r²SCAN predicts that cubic Ti3SnO in Pm-3m has an electronic density of states at the Fermi level N(E_F) of 0.74 per eV per atom.
r²SCAN predicts that tetragonal Pr2WC2 in P4_2/mnm has an electronic density of states at the Fermi level N(E_F) of 0.52 per eV per atom.
r²SCAN gives orthorhombic BaSrCa in Fmm2 an electronic density of states at the Fermi level N(E_F) of 1.20 per eV per atom.
r²SCAN predicts that Gd3Pd2 in P21/c has an electronic density of states at the Fermi level N(E_F) of 0.71 per eV per atom.
r²SCAN predicts that orthorhombic MnPt3Cu in Cmcm has an electronic density of states at the Fermi level N(E_F) of 0.48 per eV per atom.
r²SCAN gives orthorhombic Mg2Ag3Al in Cmmm an electronic density of states at the Fermi level N(E_F) of 0.22 per eV per atom.
r²SCAN predicts that orthorhombic LaAuZn2Ge in Imm2 has an electronic density of states at the Fermi level N(E_F) of 0.33 per eV per atom.
r²SCAN predicts that NbIrAl in P-62m has an electronic density of states at the Fermi level N(E_F) of 0.41 per eV per atom.
r²SCAN gives monoclinic Ag2Au3Al2 in C2/m an electronic density of states at the Fermi level N(E_F) of 0.26 per eV per atom.
r²SCAN predicts that Zr2PdCu3In2 in P-4m2 has an electronic density of states at the Fermi level N(E_F) of 0.24 per eV per atom.
r²SCAN predicts that orthorhombic CaAg3Al2 in Cmmm has an electronic density of states at the Fermi level N(E_F) of 0.32 per eV per atom.
r²SCAN predicts that orthorhombic Ba3Al2Ge2 in Immm has an electronic density of states at the Fermi level N(E_F) of 0.37 per eV per atom.